methylated amorphous SiO2 with 2.8 Si-CH3/nm² and 1.4 OH/nm² (model of SiOCH), reaction O-H* + AlMe3 → O-AlMe2* + CH4 (AlMe3 = trimethylaluminium), slab cell with a surface area of 1.45 nm² by r2SCAN+rVV10 (remark: not checked against measurements; one patch of a glass that a learned potential made; the slab may have a lower form) -> ΔE_rxn (separated reactants → adsorbed products) -2.30 eV, reaction energy from the separated reactants to the separated products -2.12 eV, ΔE_des (gaseous product) 0.18 eV
PH3* → PH2* + H* on the Ni/Si-terminated NiSi(010) surface (lattice parameters b < a < c) by rev-vdW-DF2 (remark: not checked against measurements) -> reaction energy for separately adsorbed reactants and products -0.70 eV
elementary step CH3CHO* + * → CH2CHO* + H* on Mo(110) by RPBE//rev-vdW-DF2 (remark: not checked against measurements) -> reaction energy for separately adsorbed reactants and products -0.34 eV
CuO(acac)* → CuO* + acac* on Cu(111), acac: acetylacetonate by r2SCAN+rVV10//rev-vdW-DF2 (remark: this method puts whole depositions too far uphill) -> reaction energy for separately adsorbed reactants and products 0.87 eV
pristine Ru(0001), reaction Hf(MeCp)2Me(OMe) → Hf(MeCp)2(OMe)* + Me* (Hf(MeCp)2Me(OMe) = methoxo(methyl)bis(methylcyclopentadienyl)hafnium) at a full inhibitor layer of (dimethylamino)trimethylsilane (bound by SiMe3(NMe2) → SiC5H14N* + ½ H2; 1.9 per nm²), slab cell with a surface area of 1.57 nm² by r2SCAN+rVV10 (remark: not checked against measurements; a product has no bond to the surface, and might desorb; the inhibitors move aside, over an unknown barrier) -> ΔE_rxn (separated reactants → adsorbed products) 0.15 eV
W(C2H4)Cl4(ads) → WCl4(ads) + C2H4(ads) on W(110) by RPBE//rev-vdW-DF2 (remark: this method puts whole depositions too far uphill) -> reaction energy for separately adsorbed reactants and products -0.43 eV
the reaction H2* + Cl* → HCl* + H* on Si-terminated ZrSi2(021) (axes c < a < b) by rev-vdW-DF2 (remark: not checked against measurements) -> reaction energy for separately adsorbed reactants and products 1.03 eV
amorphous HfO2 with 6.7 OH per nm², reaction HfCp2Cl2 → HfC10H10Cl* + Cl* (HfCp2Cl2 = dichlorobis(cyclopentadienyl)hafnium), 1.19 nm² cell by rev-vdW-DF2//r2SCAN+rVV10 (remark: not checked against measurements; one patch of a glass that a learned potential made) -> ΔE_rxn (separated reactants → adsorbed products) -1.19 eV